First-principles data

With r²SCAN+rVV10, we obtain for trigonal BiNiPt (No. 164) a states at the Fermi level per eV per atom of its element (Ni 3d) of 0.98, a states at the Fermi level per eV per atom of its element (Pt 5d) of 0.29, a states at the Fermi level per eV per atom of its element (Bi 6s) of 0.027 and a states at the Fermi level per eV per atom of its element (Bi 6p) of 0.37.
Calculations on monoclinic AgScZr2 (No. 8) with r²SCAN yield a states at the Fermi level per eV per atom of its element (Sc 3d) of 0.76, a states at the Fermi level per eV per atom of its element (Zr 4d) of 0.94 and a states at the Fermi level per eV per atom of its element (Ag 4d) of 0.066.
With r²SCAN+rVV10, we obtain for RbLiSnSb2 (I-4m2) a states at the Fermi level per eV per atom of its element (Sn 5s) of 0.00, a states at the Fermi level per eV per atom of its element (Sn 5p) of 0.00, a states at the Fermi level per eV per atom of its element (Sb 5s) of 0.00 and a states at the Fermi level per eV per atom of its element (Sb 5p) of 0.040.
Calculations on rhombohedral Mg3Sn4 (No. 166) with r²SCAN yield a states at the Fermi level per eV per atom of its element (Sn 5s) of 0.082 and a states at the Fermi level per eV per atom of its element (Sn 5p) of 0.52.
Calculations on tetragonal CoFeRh4 (No. 123) with r²SCAN yield a states at the Fermi level per eV per atom of its element (Fe 3d) of 0.55, a states at the Fermi level per eV per atom of its element (Co 3d) of 0.87 and a states at the Fermi level per eV per atom of its element (Rh 4d) of 1.22.
Calculations on monoclinic Cl8Li3Mn2 (No. 12) with r²SCAN+U yield a states at the Fermi level per eV per atom of its element (Mn 3d) of 0.92 and a states at the Fermi level per eV per atom of its element (Cl 3p) of 0.44.
With r²SCAN, we obtain for Y2Rh2Si (C2/c) a states at the Fermi level per eV per atom of its element (Y 4d) of 0.77, a states at the Fermi level per eV per atom of its element (Rh 4d) of 0.38 and a states at the Fermi level per eV per atom of its element (Si 3p) of 0.47.
With r²SCAN, we obtain for tetragonal Pd3SrY2 (No. 123) a states at the Fermi level per eV per atom of its element (Sr 4d) of 0.59, a states at the Fermi level per eV per atom of its element (Y 4d) of 0.72 and a states at the Fermi level per eV per atom of its element (Pd 4d) of 0.13.
Calculations on orthorhombic AlHf2Zr3 (No. 26) with r²SCAN yield a states at the Fermi level per eV per atom of its element (Hf 5d) of 1.07, a states at the Fermi level per eV per atom of its element (Zr 4d) of 0.93 and a states at the Fermi level per eV per atom of its element (Al 3p) of 0.33.
With r²SCAN, we obtain for trigonal MnRuV (No. 156) a states at the Fermi level per eV per atom of its element (V 3d) of 0.61, a states at the Fermi level per eV per atom of its element (Mn 3d) of 0.47 and a states at the Fermi level per eV per atom of its element (Ru 4d) of 0.42.
Calculations on orthorhombic CoGe4NiY2 (No. 38) with r²SCAN yield a states at the Fermi level per eV per atom of its element (Y 4d) of 0.51, a states at the Fermi level per eV per atom of its element (Co 3d) of 0.72, a states at the Fermi level per eV per atom of its element (Ni 3d) of 0.41, a states at the Fermi level per eV per atom of its element (Ge 4s) of 0.052 and a states at the Fermi level per eV per atom of its element (Ge 4p) of 0.24.
With r²SCAN+rVV10, we obtain for hexagonal Bi2RuY3Zr3 (No. 189) a states at the Fermi level per eV per atom of its element (Y 4d) of 0.77, a states at the Fermi level per eV per atom of its element (Zr 4d) of 1.16, a states at the Fermi level per eV per atom of its element (Ru 4d) of 0.58, a states at the Fermi level per eV per atom of its element (Bi 6s) of 0.006 and a states at the Fermi level per eV per atom of its element (Bi 6p) of 0.090.
Calculations on orthorhombic Ir3Mg2Sn (No. 65) with r²SCAN yield a states at the Fermi level per eV per atom of its element (Ir 5d) of 0.25, a states at the Fermi level per eV per atom of its element (Sn 5s) of 0.021 and a states at the Fermi level per eV per atom of its element (Sn 5p) of 0.11.
Calculations on hexagonal Sc2TiZn6 (No. 191) with r²SCAN yield a states at the Fermi level per eV per atom of its element (Sc 3d) of 1.10, a states at the Fermi level per eV per atom of its element (Ti 3d) of 1.18 and a states at the Fermi level per eV per atom of its element (Zn 3d) of 0.015.
Calculations on Y3Co4Al4 (I-43m) with r²SCAN yield a states at the Fermi level per eV per atom of its element (Y 4d) of 0.70, a states at the Fermi level per eV per atom of its element (Co 3d) of 0.85 and a states at the Fermi level per eV per atom of its element (Al 3p) of 0.37.
With r²SCAN, we obtain for NaCl-type GdS a states at the Fermi level per eV per atom of its element (Gd 5d) of 0.63, a states at the Fermi level per eV per atom of its element (Gd 4f) of 0.15 and a states at the Fermi level per eV per atom of its element (S 3p) of 0.061.
With r²SCAN, we obtain for hexagonal AuMgSr (No. 189) a states at the Fermi level per eV per atom of its element (Sr 4d) of 0.86 and a states at the Fermi level per eV per atom of its element (Au 5d) of 0.049.
Calculations on hexagonal Au2Mg3Sr (No. 191) with r²SCAN yield a states at the Fermi level per eV per atom of its element (Sr 4d) of 0.74 and a states at the Fermi level per eV per atom of its element (Au 5d) of 0.043.
Calculations on orthorhombic Fe2IrNi (No. 65) with r²SCAN yield a states at the Fermi level per eV per atom of its element (Fe 3d) of 0.58, a states at the Fermi level per eV per atom of its element (Ni 3d) of 0.69 and a states at the Fermi level per eV per atom of its element (Ir 5d) of 0.31.
With r²SCAN, we obtain for MnPd8Te2 (C2/m) a states at the Fermi level per eV per atom of its element (Mn 3d) of 0.15, a states at the Fermi level per eV per atom of its element (Pd 4d) of 0.30, a states at the Fermi level per eV per atom of its element (Te 5s) of 0.048 and a states at the Fermi level per eV per atom of its element (Te 5p) of 0.46.
With r²SCAN, we obtain for tetragonal AgMg5 (No. 123) a states at the Fermi level per eV per atom of its element (Ag 4d) of 0.029.
Calculations on Ba2Au4ZnIn3 (P-4m2) with r²SCAN yield a states at the Fermi level per eV per atom of its element (Ba 5d) of 0.87, a states at the Fermi level per eV per atom of its element (Au 5d) of 0.095, a states at the Fermi level per eV per atom of its element (Zn 3d) of 0.007, a states at the Fermi level per eV per atom of its element (In 5s) of 0.069 and a states at the Fermi level per eV per atom of its element (In 5p) of 0.96.
With r²SCAN, we obtain for GaTi5Se8 (P1) a states at the Fermi level per eV per atom of its element (Ga 4s) of 0.010, a states at the Fermi level per eV per atom of its element (Ga 4p) of 0.11, a states at the Fermi level per eV per atom of its element (Ti 3d) of 0.80 and a states at the Fermi level per eV per atom of its element (Se 4p) of 0.058.
Calculations on La2Pt6AlGe (C2/m) with r²SCAN yield a states at the Fermi level per eV per atom of its element (La 5d) of 0.32, a states at the Fermi level per eV per atom of its element (La 4f) of 0.046, a states at the Fermi level per eV per atom of its element (Pt 5d) of 0.17, a states at the Fermi level per eV per atom of its element (Al 3p) of 0.25, a states at the Fermi level per eV per atom of its element (Ge 4s) of 0.036 and a states at the Fermi level per eV per atom of its element (Ge 4p) of 0.41.
Calculations on tetragonal AlAu2Zn (No. 99) with r²SCAN yield a states at the Fermi level per eV per atom of its element (Au 5d) of 0.049, a states at the Fermi level per eV per atom of its element (Zn 3d) of 0.008 and a states at the Fermi level per eV per atom of its element (Al 3p) of 0.33.
With r²SCAN+U+rVV10, we obtain for monoclinic BaCl6Cu2Tl (No. 15) a states at the Fermi level per eV per atom of its element (Tl 6s) of 0.006, a states at the Fermi level per eV per atom of its element (Tl 6p) of 0.005, a states at the Fermi level per eV per atom of its element (Ba 5d) of 0.005, a states at the Fermi level per eV per atom of its element (Cu 3d) of 0.30 and a states at the Fermi level per eV per atom of its element (Cl 3p) of 0.070.
With r²SCAN, we obtain for Ba3Sn13 (Amm2) a states at the Fermi level per eV per atom of its element (Ba 5d) of 0.35, a states at the Fermi level per eV per atom of its element (Sn 5s) of 0.067 and a states at the Fermi level per eV per atom of its element (Sn 5p) of 0.42.
Calculations on monoclinic AuMnTe2 (No. 11) with r²SCAN+rVV10 yield a states at the Fermi level per eV per atom of its element (Mn 3d) of 0.20, a states at the Fermi level per eV per atom of its element (Au 5d) of 0.066, a states at the Fermi level per eV per atom of its element (Te 5s) of 0.015 and a states at the Fermi level per eV per atom of its element (Te 5p) of 0.42.
Calculations on cubic AgAuInSc (No. 216) with r²SCAN yield a states at the Fermi level per eV per atom of its element (Sc 3d) of 0.82, a states at the Fermi level per eV per atom of its element (Ag 4d) of 0.050, a states at the Fermi level per eV per atom of its element (Au 5d) of 0.072, a states at the Fermi level per eV per atom of its element (In 5s) of 0.025 and a states at the Fermi level per eV per atom of its element (In 5p) of 0.32.
Calculations on monoclinic CoFe2NiO12Sr4 (No. 8) with r²SCAN+U yield a states at the Fermi level per eV per atom of its element (Sr 4d) of 0.009, a states at the Fermi level per eV per atom of its element (Ni 3d) of 0.11, a states at the Fermi level per eV per atom of its element (Co 3d) of 0.12, a states at the Fermi level per eV per atom of its element (Fe 3d) of 0.10 and a states at the Fermi level per eV per atom of its element (O 2p) of 0.29.
With r²SCAN, we obtain for NbMoSi (Pnma) a states at the Fermi level per eV per atom of its element (Nb 4d) of 0.87, a states at the Fermi level per eV per atom of its element (Mo 4d) of 0.94 and a states at the Fermi level per eV per atom of its element (Si 3p) of 0.099.
With r²SCAN+rVV10, we obtain for monoclinic Ba6BiBr3Se2 (No. 12) a states at the Fermi level per eV per atom of its element (Ba 5d) of 0.63, a states at the Fermi level per eV per atom of its element (Bi 6s) of 0.006, a states at the Fermi level per eV per atom of its element (Bi 6p) of 0.061, a states at the Fermi level per eV per atom of its element (Se 4p) of 0.028 and a states at the Fermi level per eV per atom of its element (Br 4p) of 0.029.